1. perovskite SrTiO3, (001) film at -0.5% biaxial strain, space group I4cm: DD-PBE0 on r2SCAN+rVV10 geometries (remark: not checked against measurements) calculated band gap 3.43 eV
2. Y-doped m-Hf0.5Zr0.5O2 (P21/c), 18.8 cat% Y, with 4.69% compensating O vacancies, zero stress, one Hf13Zr13Y6O61 special quasirandom structure (SQS): HSE06 on r2SCAN+rVV10 geometries (remark: not checked against measurements) calculated band gap (counting any defect levels) 5.21 eV
3. nonpolar layered hexagonal AlN in which the layers are held flat and scandium substitutes for 16.7% of all cations while occupying only alternate basal layers, Al40Sc8N48 supercell, cell shape and volume relaxed to zero stress: LDA (remark: the same calculation in HSE06 missed its lab check) calculated band gap (counting any defect levels) 2.44 eV
4. Pca21-phase Hf0.5Zr0.5O2 doped with 12.5% La and 6.25% Ti (cation-site basis) and containing 3.12% compensating O vacancies (O-site basis), zero stress, single Hf13Zr13La4Ti2O62 SQS, homogeneous polarization switching via Pbcm, O ions crossing the cation planes: HSE06 on r2SCAN+rVV10 geometries (remark: includes an atom's hop to another site) calculated band gap (at the transition state) 4.34 eV
5. polar orthorhombic (Pca21) HfO2 with Al on 6.25% of the cation sites and compensating vacancies on 1.56% of the O sites, (001)-oriented film at -1% epitaxial strain, biaxial, one Hf30Al2O63 special quasirandom structure, uniform switching in which polar layers become spacers and vice versa: HSE06 on r2SCAN+rVV10 geometries calculated band gap (at the transition state) 5.57 eV
6. 180° domain wall on the (10-10) plane in wurtzite GaN, (10-10) inversion domain boundary, IDB* structure, εxx = εyy = +5% with z ∥ c: r2SCAN+rVV10 (remark: not checked against measurements; small changes of the gap are unreliable) calculated band gap (of a single domain, on the supercell's k-mesh) 1.70 eV, calculated band gap (with the walls, on the supercell's k-mesh) 1.66 eV, valence band edge relative to a single domain's 0.03 eV, conduction band edge relative to a single domain's -0.01 eV
7. antiparallel bilayer of CdI2-type PbCl2 on InSe in AbbA BaC stacking, stacking notation starts at the bottom, capitals mark anions, common in-plane lattice imposed on the layers: HSE06 on r2SCAN+rVV10 geometries (remark: not checked against measurements) calculated band gap 2.09 eV
8. polar orthorhombic HfO2 (space group Pca2₁), 0% biaxially strained (111) film, homogeneous polarization reversal along the T-phase path: HSE06 on r2SCAN+rVV10 geometries calculated band gap (at the transition state) 6.43 eV
9. wurtzite AlN with Y on 16.7% of the cation sites, with the dopants confined to every second basal plane, stress-free, Al40Y8N48 cell: HSE06 (remark: this method missed its lab check) calculated band gap (counting any defect levels) 4.30 eV
10. rutile-type TiO2 with 1 substitutional Er on the Ti sublattice and 1 interstitial H per 8-formula-unit cell, most stable configuration found, fully relaxed cell, P1 symmetry: DD-PBE0 on r2SCAN+rVV10 geometries (remark: not checked against measurements; 4f levels left out) calculated band gap 3.59 eV
11. an SnS-type monolayer of SnTe, at +4% biaxial strain, relaxed from a polar start: PBEsol with spin-orbit coupling (remark: not checked against measurements) calculated band gap 0.80 eV
12. perovskite SrTiO3 with 1 Sr replaced by La and 1 Ti by Al in a supercell of 4 formula units, most stable candidate in the search, -2% biaxially strained (111) layer with P1 symmetry: DD-PBE0 on r2SCAN+rVV10 geometries (remark: not checked against measurements; for one orientation of the dopants) calculated band gap 3.62 eV
13. 0°-aligned BN/BN bilayer (bottom layer Ab, top layer Bc), at 2 GPa vertical pressure, sites listed from the bottom up, capitals for anions: HSE06 on r2SCAN+rVV10 geometries (remark: not checked against measurements) calculated band gap 5.76 eV
14. tetragonal P42/nmc Hf0.5Zr0.5O2 with Ga substituting 6.25% of the cation sites and charge-compensating vacancies on 1.56% of the O sites, -2% biaxial strain relative to the polar phase's (111) plane, lowest-energy orientation for this phase, one Hf15Zr15Ga2O63 SQS cell: LDA (remark: not checked against measurements; the tetragonal cell is distorted, and is tetragonal only on average) calculated band gap (counting any defect levels) 4.03 eV
15. polar orthorhombic (Pca21) Hf0.5Zr0.5O2 with Sc on 6.25% of the cation sites and compensating vacancies on 1.56% of the O sites, (111) thin film, in-plane biaxial strain +3%, one Hf15Zr15Sc2O63 quasirandom supercell, homogeneous ferroelectric switching along the Pbcm path in which O²⁻ penetrates the cation planes: HSE06 on r2SCAN+rVV10 geometries calculated band gap (at the transition state) 4.94 eV
16. AlN (wurtzite), Zn content 8.33% and Ta content 4.17% of cation sites, zero stress, one Al42Zn4Ta2N48 special quasirandom structure (SQS): HSE06 (remark: this method missed its lab check) calculated band gap (counting any defect levels) 4.14 eV
17. rock salt Al0.67Sc0.33N with Ga on 8.33% of the cation sites, stress-free, one quasi-random Al28Sc16Ga4N48 cell: r2SCAN+rVV10 (remark: the same calculation in HSE06 missed its lab check) calculated band gap (counting any defect levels) 1.82 eV
18. Pca21-phase ZrO2 doped with 6.25% Al and 6.25% Sc (cation-site basis) and containing 3.12% compensating O vacancies (O-site basis), zero stress, one Zr28Al2Sc2O62 special quasirandom structure (SQS): HSE06 (remark: not checked against measurements; the polar phase is strongly distorted; a more distorted form of the stress-free polar phase is lower) calculated band gap (counting any defect levels) 5.30 eV
19. polar orthorhombic (Pca21) ZrO2 with C on 6.25% of the cation sites, stress-free, one quasi-random Zr30C2O64 cell, uniform polarization reversal with oxygen crossing the cation planes, through Pbcm: HSE06 on r2SCAN+rVV10 geometries calculated band gap (at the transition state) 5.14 eV
20. P42/nmc Hf0.5Zr0.5O2 containing 3.12 cation% Gd, 3.12 cation% Ga and compensating vacancies on 1.56% of O sites, zero stress, one Hf15Zr15GdGaO63 special quasirandom structure (SQS): r2SCAN+rVV10 (remark: not checked against measurements; 4f levels left out) calculated band gap (counting any defect levels) 4.55 eV
21. BaZrO3 crystallized in a perovskite lattice, biaxially strained (111) film, ε = -2%, space group P-1: HSE06 on r2SCAN+rVV10 geometries (remark: not checked against measurements; its symmetry isn't settled) calculated band gap 4.74 eV
22. perovskite BaSnO3, (110) film at +2% biaxial strain, space group Cmmm: DD-PBE0 on r2SCAN+rVV10 geometries (remark: not checked against measurements) calculated band gap 2.40 eV
23. bilayer van der Waals heterostructure of SnSe2 on ZrSe2 in the antiparallel AbC BaC configuration, stacking notation starts at the bottom, capitals mark anions, common in-plane lattice imposed on the layers: HSE06 on r2SCAN+rVV10 geometries (remark: not checked against measurements) calculated band gap 1.12 eV
24. rs-GaN with 25 cation% Zn and 25 cation% Zr, zero stress, one Ga24Zn12Zr12N48 special quasirandom structure (SQS): r2SCAN (remark: the same calculation in HSE06 missed its lab check) calculated band gap (counting any defect levels) 1.93 eV
25. perovskite SrHfO3 with 1 Al for Hf and 1 interstitial H in 8 formula units, lowest arrangement found, stress-free, space group P1: PBEsol (remark: not checked against measurements) calculated band gap 4.11 eV
26. polar orthorhombic (Pca21) Hf0.5Zr0.5O2 with Ba on 6.25% of the cation sites and compensating vacancies on 3.12% of the O sites, stress-free, one quasi-random Hf15Zr15Ba2O62 cell, uniform polarization reversal with oxygen crossing the cation planes, through Pbcm: HSE06 on r2SCAN+rVV10 geometries calculated band gap (at the transition state) 5.12 eV
27. layered hexagonal (held flat) AlN with B on 16.7% of the cation sites, with the dopants filling whole columns along c, stress-free, Al40B8N48 cell: LDA (remark: the same calculation in HSE06 missed its lab check) calculated band gap (counting any defect levels) 3.19 eV
28. perovskite CaTiO3, (001) film clamped to the lattice of SrMoO3, space group Pmn21: DD-PBE0 on r2SCAN+rVV10 geometries (remark: not checked against measurements) calculated band gap 4.60 eV
29. perovskite KNbO3, (001) film at -2% biaxial strain, space group P4mm: LDA (remark: not checked against measurements) calculated band gap 1.63 eV
30. polar orthorhombic (Pca21) Hf0.25Zr0.75O2 with uncompensated vacancies on 6.25% of the O sites, stress-free, one quasi-random Zr24Hf8O60 cell: r2SCAN (remark: not checked against measurements) calculated band gap (counting any defect levels) 1.09 eV
31. tetragonal (P42/nmc) HfO2 with Zr on 75% of the cation sites, stress-free, one quasi-random Zr24Hf8O64 cell: HSE06 on r2SCAN+rVV10 geometries calculated band gap (counting any defect levels) 5.82 eV
32. wurtzite Ga0.75Sc0.25N with In on 16.7% of the cation sites, stress-free, one quasi-random Ga28Sc12In8N48 cell, uniform polarization reversal through the layered hexagonal structure: HSE06 on r2SCAN+rVV10 geometries calculated band gap (at the transition state) 2.40 eV